DFT results

We ran r2SCAN+D3(BJ) on BaRaPd<sub>2</sub>O<sub>6</sub> (P3m1) and found that its formation energy is -1.65 eV per atom.